PBEsol gives the (11-20) surface of AuCuSnBi (P3m1) (4.4 Å film) a work function of 4.39 eV.

vdW-DF-C09 gives the (101̄0) surface plane of In₃PtIr₂Mg₃ (#189) (thickness t = 6.6 Å) a work function of 4.05 eV.

HSE06 gives the (001) surface plane of MnTa₂ (#139) (thickness t = 19.3 Å) a work function of 4.38 eV.

HSE06 gives a (112̄0)-oriented slab of TlVF₂ (thickness ≈ 10 Å, indices referred to the ordered cell, Al substituted for the outermost Tl) a work function of 3.07 eV.

LDA predicts that a (112̄0)-oriented slab of Al₂Y₄La (with a thickness of about 8 Å, orientation given in the ordered crystal's own axes) has a work function of 3.59 eV.

r2SCAN predicts that the (112̄0) surface plane of InZn₂Sr (#160) (thickness t = 8.8 Å) has a work function of 3.54 eV.

PBEsol gives the (112̄0) surface plane of Al₃Ag₄ (#166) (thickness t = 4.3 Å) a work function of 4.39 eV.

PBEsol gives the (112̄0) surface plane of RhCoF₆ (#148) (thickness t = 7.4 Å) a work function of 7.40 eV.

r2SCAN gives the (112̄0) surface plane of AlPdMgBa (#160) (thickness t = 6.7 Å) a work function of 2.96 eV.

r2SCAN gives the (101̄1) surface plane of Co₆Nb₄Ta₃ (#166) (thickness t = 8.4 Å) a work function of 4.16 eV.

PBEsol predicts that the (100) surface of HfZr5N5 (C2/m) (9.6 Å film) has a work function of 2.99 eV.

r2SCAN gives the (001) surface of SrPdIn (Pnma) (8.5 Å film) a work function of 2.61 eV.

mBEEF gives the (100) surface plane of MoTaO₄ (#109) (thickness t = 6.9 Å) a work function of 5.15 eV.

r2SCAN+D3(BJ)-ATM predicts that the (110) surface of CaScHf2N4 (Imma) (9.1 Å film) has a work function of 1.98 eV.

HSE06 gives the (010) surface plane of Sn₅CdSe₆ (#12) (thickness t = 6.3 Å) (remark: doubtful) a work function of 4.34 eV.

MS-PBEl predicts that the (110) surface of CaPdBi (F-43m) (4.7 Å film) has a work function of 3.16 eV.

r2SCAN gives the (111) surface plane of Bi₂Mg₆N (#225) (thickness t = 5.2 Å) a work function of 3.83 eV.

PBEsol predicts that the (100) surface plane of CoAc₄Cl₅ (#71) (thickness t = 4.0 Å) has a work function of 2.53 eV.

r2SCAN gives the (112̄0) surface plane of InHf₄C₂Sb (#187) (thickness t = 8.3 Å) a work function of 3.71 eV.

HSE06 predicts that the (100) surface plane of GaRhLa (#129) (thickness t = 4.3 Å) has a work function of 3.36 eV.

PBEsol predicts that the (010) surface plane of Ga₆P₅Sb (#8) (thickness t = 5.9 Å) has a work function of 4.84 eV.

HSE06 predicts that a (010)-oriented slab of Pt₃CoFe₂ (approximately 11 Å in thickness, {110}-oriented in the parent tetragonal frame, copper in place of the outermost iron) has a work function of 4.79 eV.

GAM gives the (10-10) surface of Zr6RuIn (R-3) (7.0 Å film) a work function of 3.57 eV.

LDA predicts that the (010) surface plane of Cu₂GeS₂Se (#44) (thickness t = 22.4 Å) has a work function of 4.74 eV.